Simulation summary

| formula | symmetry | theory | volume [Å³ per atom] |
|---|---|---|---|
| TaWC2 | Pmm2 | DFT-PBEsol | 10.8 |
| CaGa2Si2 | I4/mmm | DFT-PBE | 20.1 |